Calculated properties

Ga<sub>2</sub>Al<sub>4</sub>N<sub>3</sub>P<sub>3</sub> (space group Cm, No. 8), biaxial ε<sub>∥</sub> = -1%, (100) plane / DFT-PBEsol (remark: doubtful: the gap is so narrow that the bands may be crossed or inverted) / calculated smallest valence-to-conduction band gap at the same k-point: 0.252 eV
HRhS<sub>2</sub> (space group Pmn2<sub>1</sub>, No. 31), biaxial ε<sub>∥</sub> = +1.6%, (010) plane / HSE06+D3 / calculated smallest valence-to-conduction band gap at the same k-point: 1.640 eV / E(ε) − E(0): 4.711 meV/atom / mean in-plane stress σ<sub>∥</sub> (positive = tensile): 3.022 GPa
C<sub>2</sub>H<sub>2</sub>N<sub>4</sub>O<sub>12</sub> (space group P2<sub>1</sub>/c, No. 14), biaxial ε<sub>∥</sub> = +1.2%, (010) plane / HSE06+D3(BJ) / calculated smallest valence-to-conduction band gap at the same k-point: 5.977 eV
S (space group C2/m, No. 12) / DFT-r2SCAN / calculated smallest valence-to-conduction band gap at the same k-point: 1.368 eV
delafossite YCuO2 (space group R-3m), +3% biaxial strain in the (0001) plane / DFT-HSE06 / calculated smallest valence-to-conduction band gap at the same k-point: 3.976 eV / direction-averaged hole mass m<sub>h</sub> (harmonic mean): 2.540 mₑ / E(ε) − E(0): 16.08 meV/atom / mean in-plane stress σ<sub>∥</sub> (positive = tensile): 5.695 GPa
Pb<sub>4</sub>MgS<sub>2</sub>Se<sub>3</sub> (space group R-3m, No. 166) / HSE12s+SOC / calculated smallest valence-to-conduction band gap at the same k-point: 0.346 eV / direction-averaged hole mass m<sub>h</sub> (harmonic mean): 0.090 mₑ
Cs<sub>2</sub>NaInF<sub>6</sub> double perovskite / GW (G0W0@r2SCAN) / calculated smallest valence-to-conduction band gap at the same k-point: 9.346 eV
InAlSbAs (space group P3m1, No. 156) / DFT-HSE06 / calculated smallest valence-to-conduction band gap at the same k-point: 0.646 eV
C<sub>6</sub>FI<sub>2</sub>N<sub>3</sub>O<sub>6</sub> (space group C2, No. 5), in the C<sub>6</sub>HI<sub>2</sub>N<sub>3</sub>O<sub>6</sub> lattice / HISS+SOC / calculated smallest valence-to-conduction band gap at the same k-point: 2.957 eV
Ca<sub>2</sub>CO<sub>4</sub> (space group Pnma, No. 62) / sX-LDA / calculated smallest valence-to-conduction band gap at the same k-point: 5.234 eV
YScGe<sub>2</sub>O<sub>7</sub> (space group C2, No. 5) / HSEsol / calculated smallest valence-to-conduction band gap at the same k-point: 5.786 eV / direction-averaged hole mass m<sub>h</sub> (harmonic mean): 1.719 mₑ
α-SnO, under uniaxial strain of +2.4% in the [110] direction / HSE06+D3(BJ) / calculated smallest valence-to-conduction band gap at the same k-point: 2.343 eV / E(ε) − E(0): 5.700 meV/atom / tension-positive uniaxial stress: 4.590 GPa [measured: unstrained SnO (P4/nmm): smallest direct gap = 2.27 eV]
SnGeSeTe (space group Pm, No. 6), biaxial ε<sub>∥</sub> = +3%, (001) plane / DFT-HSE06 / calculated smallest valence-to-conduction band gap at the same k-point: 1.183 eV
SiSe<sub>2</sub> (space group Ibam, No. 72), under uniaxial strain of -1.5% in the [100] direction / DFT (LDA) / calculated smallest valence-to-conduction band gap at the same k-point: 2.335 eV
SnAsSe (space group Pnna, No. 52) / B1WC / calculated smallest valence-to-conduction band gap at the same k-point: 2.169 eV
Ga<sub>2</sub>AlP<sub>3</sub> (space group C222, No. 21) / M11 / calculated smallest valence-to-conduction band gap at the same k-point: 6.212 eV
Pb<sub>3</sub>ZrTi<sub>2</sub>O<sub>9</sub> (space group Pm, No. 6), uniaxial strain ∥ [001]: +2.4%, transverse dimensions constant / B3LYP / calculated smallest valence-to-conduction band gap at the same k-point: 3.946 eV
ScInSi2O7 (space group Imma), -1% biaxial strain in the (001) plane / HSE12s / calculated smallest valence-to-conduction band gap at the same k-point: 5.681 eV
C<sub>6</sub>H<sub>14</sub>N<sub>2</sub> (space group P2<sub>1</sub>/c, No. 14), biaxial ε<sub>∥</sub> = +2.25%, (001) plane / DD-PBE0 / calculated smallest valence-to-conduction band gap at the same k-point: 7.942 eV
SrGeBr<sub>6</sub> (space group R-3m, No. 166) / DFT-HSE06 (remark: doubtful: it relaxed to a cell whose proportions differ from the given one's by over 8%) / calculated smallest valence-to-conduction band gap at the same k-point: 2.150 eV / C<sub>11</sub>: 1.47 GPa / C<sub>12</sub>: 0.53 GPa / C<sub>13</sub>: 1.87 GPa / C<sub>33</sub>: 41.91 GPa / C<sub>44</sub>: 1.14 GPa
C<sub>4</sub>O<sub>2</sub>S<sub>4</sub> (space group P2<sub>1</sub>/c, No. 14), pressure: 1 GPa / HSE06+D3 / calculated smallest valence-to-conduction band gap at the same k-point: 3.526 eV / direction-averaged hole mass m<sub>h</sub> (harmonic mean): 3.224 mₑ
C<sub>5</sub>H<sub>4</sub>N<sub>2</sub>O<sub>3</sub>S<sub>2</sub> (space group P-1, No. 2), pressure: 1 GPa / HSE12s / calculated smallest valence-to-conduction band gap at the same k-point: 3.179 eV
PbZrO<sub>3</sub> (space group Amm2, No. 38), uniaxial strain ∥ [001]: +1.5%, transverse dimensions constant / DFT-HSE06 / calculated smallest valence-to-conduction band gap at the same k-point: 4.050 eV / direction-averaged hole mass m<sub>h</sub> (harmonic mean): 0.584 mₑ / E(ε) − E(0): 1.790 meV/atom / tension-positive uniaxial stress: 2.551 GPa
KVBr<sub>6</sub> (space group F-43m, No. 216) / GW (G0W0@r2SCAN) / calculated smallest valence-to-conduction band gap at the same k-point: 1.891 eV / median energy of optical transitions: 3.567 eV